{"compound": "low-density amorphous InGaZnO4 (5.24 g/cm³)", "system": "Ga atom (bonded to 5 O; 3.73 Å from the defect) at interstitial H (charge +1; as a hydroxyl; nearest metals Ga at 2.4 Å, Ga at 2.5 Å, Ga at 2.5 Å, Ga at 2.6 Å and Zn at 2.8 Å)", "method": "LAK on r2SCAN geometries", "remark": "such values missed their lab check; a learned potential made the glass", "⁷¹Ga NMR quadrupolar coupling parameter C_Q [MHz]": -21.1}